First-principles data

* BaSiF (space group R$\bar{3}$m): r²SCAN compression modulus 56 GPa